orthorhombic ordered Ta0.5Nb0.5Bi [Pmm2], (010) biaxial strain, ε = -1% by HISS -> energy relative to the unstrained structure 2.272 meV atom⁻¹, average in-plane stress (σxx + σyy)/2 (tensile > 0) -1.389 GPa
triclinic ordered K0.5Rb0.5GaF3 [P1] by WC (remark: doubtful: it includes the strain energy of another functional's geometry) -> mixing energy relative to RbGaF3 and KGaF3 in the P-1 structure 1.770 meV atom⁻¹
tetragonal LiNa2H2At [I4/mmm] by PET-MAD-S 1.6 (machine-learned potential) -> V/N 18.9 Å³/atom
tetragonal BeS (beryllium sulphide) [P42/mnm], uniaxial ε_[001] = +1%, ε⊥ = 0 by r2SCAN -> ⟨dNN⟩ 2.100 angstrom, shortest Be–X distance (X in the first shell) 2.100 angstrom, longest Be–X distance (X = first-shell neighbor) 2.138 angstrom
rhombohedral ordered Cd0.4Hg0.4Zn0.2Se [R3m] by LDA -> E_f -0.40 eV/atom
monoclinic As2Se3 [P21/c] by r2SCAN+D3(BJ) -> lowest zone-centre optic mode frequency (negative when imaginary) 19.12 cm⁻¹
trigonal ordered Al0.5In0.5AgO2 [P-3m1] by PBEsol -> V/N 12.7 Å³/atom
Hf2TiNi [P4mm] by r2SCAN (remark: doubtful) -> electron-phonon resistivity at 300 K 93.0 μΩ-cm
trigonal CdZnSrF6 [P312], (0001) biaxial strain, ε = -1% by CHGNet 0.3.0 (machine-learned potential) -> energy relative to the unstrained structure 0.738 meV atom⁻¹, average in-plane stress (σxx + σyy)/2 (tensile > 0) -0.771 GPa
cubic Mg3NSb [Pm-3m] by PBEsol -> V/N 16.3 Å³/atom
orthorhombic SnPdAu [Imm2] by r2SCAN -> average DOS within approximately ±0.4 eV of the Fermi level 0.370 states/eV per atom, ħω_p (directional average) 6.591 eV, mean ρ0 × λ over crystal directions 10.69 10⁻¹⁶ Ω m²
orthorhombic KCaBr3 (potassium calcium bromide) [Cmcm], (001) biaxial strain, ε = -1.5% by r2SCAN (remark: without LO-TO splitting) -> top zone-centre optical mode 220 cm⁻¹